Ta2LaSiGeC in P4mm by optB86b-vdW (remark: doubtful: it includes the strain energy of another functional's geometry) -> ΔH_mix relative to LaTa2Si2C (P4/mmm) and LaTa2Ge2C (P4/mmm) -2.796 meV per atom